compound & symmetry & theory & result \\
\hline
monoclinic KCdCoCl$_{5}$ (potassium cadmium cobalt chloride) & C2/c & r2SCAN+U+rVV10 & antiferromagnetic transition temperature 1.9 K; mean-field estimate of the ordering temperature 2.7 K; Curie–Weiss temperature -2.7 K; magnon bandwidth 0.47 meV; maximum magnon velocity 0.37 km/s; spin-wave velocity along the slowest direction 0.10 km/s \\
orthorhombic gadolinium tungstate (Gd$_{2}$W$_{3}$O$_{12}$) & Pbcn & r2SCAN & effective mass of electrons 2.50 m0 \\
rhombohedral CsTl$_{2}$Zn$_{2}$Cl$_{7}$ (cesium thallium zinc chloride) & R32 & r2SCAN+rVV10 shifted to the HSE06 gap & zero-frequency electronic refractive index 1.74; electronic dielectric constant 3.04; optical constant n at 589 nm 1.78; long-wavelength Δn 0.012; birefringence at a wavelength of 589 nm 0.011; Abbe number 27 \\
monoclinic Al$_{2}$VS$_{4}$ (aluminum vanadium sulfide) & C2/m & r2SCAN & NN Al–S separation 2.34 Å; NN V–S separation 2.49 Å \\
orthorhombic BaLu$_{2}$Se$_{4}$ (barium lutetium selenide) & Pnma & r2SCAN+rVV10 & DOS effective mass m$_{d}$* of the conduction band 0.51 m0; electron effective density of states (Nc) at 300 K 9e+18 cm⁻³; energy difference between the first and second conduction bands 0.30 eV; m$_{h}$ 0.66 m0; valence band DOS mass 0.99 m0; valence-band effective DOS at 300 K 2.5e+19 cm⁻³ \\
orthorhombic GaVO$_{3}$ (gallium vanadium oxide) & Cmcm & r2SCAN+U shifted to the HSE06 gap & direct absorption onset at α = 1 μm⁻¹ 3.84 eV; theoretical blueshift of the absorption onset from the bandgap 0.34 eV; direct absorption onset at α = 10 μm⁻¹ 5.18 eV; direct optical absorption coefficient α at λ = 589 nm 0.00 per μm; ideal PCE at 0.5 μm absorber thickness (direct transitions only) 0.2 % \\
FrSbCl4 & C2/m & r2SCAN+rVV10 shifted to the HSE06 gap & direct absorption onset at α = 1 μm⁻¹ 4.65 eV; theoretical blueshift of the absorption onset from the bandgap 0.24 eV; direct absorption onset at α = 10 μm⁻¹ 4.67 eV; direct optical absorption coefficient α at λ = 589 nm 0.00 per μm; ideal PCE at 0.5 μm absorber thickness (direct transitions only) 0.0 % \\
orthorhombic LaNi$_{2}$Si (lanthanum nickel silicide) & Cmcm & r2SCAN & 5d-projected local density of states at the Fermi level per eV per lanthanum atom 0.64; 4f-projected local density of states at the Fermi level per eV per lanthanum atom 0.085; 3d-projected local density of states at the Fermi level per eV per nickel atom 0.56; 3p-projected local density of states at the Fermi level per eV per silicon atom 0.46 \\
orthorhombic Ca$_{3}$P (calcium phosphide) & Pnma & r2SCAN+rVV10 & site-projected magnetic moment of P 0.06 Bohr magnetons \\
MnGe2Cl6 & C2/m & HSE06 & highest Mn on-site moment magnitude within atom-centered spheres 4.44 Bohr magnetons \\
K2AgIrCl6 & #148 & r2SCAN+rVV10 & average Bader volume of K 21.1 Å^3; average Bader volume of Ag 18.2 Å^3; average Bader volume of Ir 15.0 Å^3; average Bader volume of Cl 27.5 Å^3 \\
monoclinic Ba$_{2}$NbVS$_{6}$ (barium niobium vanadium sulfide) & C2/m & r2SCAN & antiferromagnetic transition temperature 79 K; mean-field estimate of the ordering temperature 215 K; Curie–Weiss temperature -224 K; magnon bandwidth 69 meV; maximum magnon velocity 45 km/s; spin-wave velocity along the slowest direction 13 km/s \\